When CaBeSi (space group F-43m, no. 216) is calculated with PBEsol+D3(BJ)+SOC, the computed band gap is 0.60 eV.